amorphous InGaZnO<sub>4</sub> generated with a cooling rate of 3 K/ps, Ga atom (bonded to 4 O; 3.26 Å from the defect) at interstitial H (charge +1; as a hydroxyl; nearest metals In at 2.3 Å, Zn at 2.4 Å, Zn at 2.4 Å, Ga at 2.7 Å and In at 2.8 Å) / HSE06 on r²SCAN geometries (remark: such values missed their lab check; a learned potential made the glass; includes a lasting rearrangement of the glass) / C_Q(⁷¹Ga) 21.3 MHz